Computed values

Nb4P5 (I4/m) was studied in DFT (r2SCAN), where its D(E) averaged from about 0.2 eV below to about 0.2 eV above EF equals 0.522 states/eV per atom. isoferroplatinum (FePt₃) was studied in rSCAN (remark: not the ground state), where its D(E) averaged from about 0.2 eV below to about 0.2 eV above EF equals 0.746 states/eV per atom, its mean Fermi speed equals 4.197 10⁵ m/s, its electron spin polarization in an energy window around EF equals -29.11 % and its highest spin moment of any atom equals 3.497 μ_B. Experiment gives it an ordered moment of 3.3 μB (for Fe). Within DD-r2SCANH, MgZnS2 (P-4m2) (+0.75% biaxial strain in the (001) plane) is found to have a calculated band gap Eg of 4.5 eV. cubic Ba₂ZnSeO₆ (Fm3̄m, cubic) was studied in hybrid DFT (HSE06), where its CBM effective mass equals 0.22 mₑ. Within DFT (r2SCAN), hexagonal Nb₄TiC₃ (P6₃/mmc, hexagonal) is found to have a volume per atom of 13 Å3/atom. tetragonal CeRuAsO (P4/nmm, tetragonal) was studied in hybrid DFT (HSE06) (remark: doubtful), where its ΔHf equals -2.2 eV per atom. Within DFT (PBEsol), monoclinic BaSrSb₂O₆ (Cm, monoclinic) is found to have a CBM effective mass of 0.31 mₑ. tetragonal RbPbCl₃ (I4/mcm, tetragonal) was studied in hybrid DFT (HSE06), where its ΔHf equals -1.6 eV per atom. Within vdW-DF2, rhombohedral Pd₃Pb₄ (R3̄m, rhombohedral) (same cell size and shape as Pd₃Sn₄) is found to have a D(E) averaged from about 0.2 eV below to about 0.2 eV above EF of 0.464 states/eV per atom. triclinic C₁₀H₁₀O₄S₂ (P1̄, triclinic) was studied in PBEsol+D3(BJ), where its calculated minimum vertical band gap equals 3.047 eV. orthorhombic FrCsMnF₅ (Pmmm, orthorhombic) was studied in DFT (PBEsol), where its ΔHf equals -2.7 eV per atom. Within OFR2, tetragonal Mg₃Lu₄Ga (P4/mmm, tetragonal) is found to have a volume per atom of 24 Å3/atom. rhombohedral Al₅N₄As (R3̄m, rhombohedral) was studied in DFT (PBEsol), where its lowest zone-centre optic mode frequency (negative when imaginary) equals -106.4 cm⁻¹. trigonal InAl₃Sb₃As (P3m1, trigonal) ((112̄0) biaxial strain, ε = -1%) was studied in CAM-B3LYP, where its calculated minimum vertical band gap equals 2.831 eV, its total energy per atom referenced to zero strain equals 3.054 meV per atom and its mean biaxial stress (tension positive) equals -1.293 GPa. tetragonal NaAlSiSe₄ (I4̄, tetragonal) (same cell size and shape as NaAlSiS₄) was studied in vdW-DF2, where its CBM effective mass equals 0.33 mₑ. Within DFT (PBEsol), Ru8Cu (I4/mmm) is found to have a second-order elastic constant C33 of 493.4 GPa, a second-order elastic constant C44 of 231.7 GPa, a Hill-averaged Poisson ratio of 0.257, a polycrystalline longitudinal elastic wave velocity vl of 6.719 km/s, a transverse acoustic velocity vT in polycrystalline form of 3.842 km/s and an elastic Debye temperature θD of 537.5 K. CrCo2 (Cm) was studied in PET-OMat-S (machine-learned potential), where its volume per atom equals 11 Å3/atom. Within DFT (r2SCAN), trigonal In₃GaP₃As (P3m1, trigonal) is found to have a volume per atom of 25 Å3/atom. tetragonal MgCdRh₈Zn₄Sn₂ (I4/mmm, tetragonal) was studied in SevenNet-l3i5 (machine-learned potential), where its second-order elastic constant C44 equals 65.10 GPa, its Hill-averaged Poisson ratio equals 0.407, its polycrystalline longitudinal elastic wave velocity vl equals 4.636 km/s, its transverse acoustic velocity vT in polycrystalline form equals 1.833 km/s and its elastic Debye temperature θD equals 249.9 K. Within PET-OMat-S (machine-learned potential), orthorhombic Ba₂Mg₆Si₂Ge (Ima2, orthorhombic) is found to have a polycrystalline shear modulus in the Voigt-Reuss-Hill approximation of 29.76 GPa, a Young's modulus (Voigt–Reuss–Hill average) of 71.48 GPa, a frequency of the highest optical mode at Γ in the computed cell of 303.1 cm⁻¹, an energy relative to the ordered Amm2 structure of 0.117 meV per atom, a Hill-averaged Poisson ratio of 0.201 and a polycrystalline longitudinal elastic wave velocity vl of 5.017 km/s. C30H18 (C2/c) (at 2 GPa) was studied in AK13, where its calculated band gap Eg equals 1.3 eV. tetragonal Ni₂Al (I4/mmm, tetragonal) was studied in SOGGA11, where its B0 equals 141 GPa. Within WC, monoclinic Na₂LaBiSe₄ (P2/m, monoclinic) is found to have a calculated minimum vertical band gap of 1.787 eV. Within DFT (PBEsol), monoclinic Mg₂Cd₅STe₆ (Cm, monoclinic) (+2% uniaxial strain parallel to [010]) is found to have a CBM effective mass of 0.10 mₑ.